Simulation summary

r²SCAN predicts that Fe2 Ni1 in C2/m has a mean Bader basin volume V_Bader of Fe of 11.2 Å^3 and a mean Bader basin volume V_Bader of Ni of 12.0 Å^3.
r²SCAN predicts that B2 Fe1 Mn1 Y1 in I-4m2 has a N_4d(E_F) of Y in states/(eV·Y atom) of 0.48, a N_3d(E_F) of Mn in states/(eV·Mn atom) of 0.53, a N_3d(E_F) of Fe in states/(eV·Fe atom) of 0.67 and a N_2p(E_F) of B in states/(eV·B atom) of 0.17.